crystal, symmetry, system, theory, result, experiment
Zn2Ni3GaO8, R3m, -, r2SCAN meta-GGA, mass density 6.05 g cm⁻³; crystal binding energy relative to isolated atoms 4.44 eV atom⁻¹; electronic density of states at the Fermi level N(EF) 0.086 per eV per atom, -
RbCuF4, P4/mbm, -, DFT (PBE), mass density 4.00 g cm⁻³; energy relative to competing phases 23 meV atom⁻¹; crystal binding energy relative to isolated atoms 3.41 eV atom⁻¹, -
KCrFeP2, P4/nmm, -, r2SCAN meta-GGA, mass density 3.40 g cm⁻³; crystal binding energy relative to isolated atoms 3.66 eV atom⁻¹; electronic density of states at the Fermi level N(EF) 0.427 per eV per atom, -
Cs2HgI4, P21/m, -, r2SCAN+rVV10, mass density 4.90 g cm⁻³; energy relative to competing phases -6 meV atom⁻¹; crystal binding energy relative to isolated atoms 2.36 eV atom⁻¹, -
AgMnF3, Pm-3m, -, r2SCAN+U, mass density 5.21 g cm⁻³; energy relative to competing phases 99 meV atom⁻¹, -
Ca2SnN2, Cmce, -, r2SCAN meta-GGA, mass density 4.40 g cm⁻³; energy relative to competing phases -21 meV atom⁻¹; crystal binding energy relative to isolated atoms 4.23 eV atom⁻¹; electronic density of states at the Fermi level N(EF) 0.04 per eV per atom, -
As2SeS2, Cm, -, r2SCAN+rVV10, mass density 3.63 g cm⁻³; energy relative to competing phases 49 meV atom⁻¹; crystal binding energy relative to isolated atoms 3.12 eV atom⁻¹, -
Na4Mn3H2S6, Cm, -, r2SCAN meta-GGA, mass density 2.32 g cm⁻³; crystal binding energy relative to isolated atoms 3.45 eV atom⁻¹, -
NdPbSb2, Pmmn, spin-unpolarized, r2SCAN+rVV10, mass density 8.00 g cm⁻³; electronic density of states at the Fermi level N(EF) 0.25 per eV per atom, -
Sr3Co2O7, P-1, -, r2SCAN+U, mass density 3.91 g cm⁻³, -
TcO3F, P21/c, -, r2SCAN+rVV10, mass density 4.21 g cm⁻³; energy relative to competing phases -10 meV atom⁻¹; crystal binding energy relative to isolated atoms 4.83 eV atom⁻¹, -
cubic MnV2O4, -, -, r2SCAN+U, mass density 4.72 g cm⁻³; energy relative to competing phases 6 meV atom⁻¹, "density 4.76 g/cm³ (cubic spinel, pycnometry)"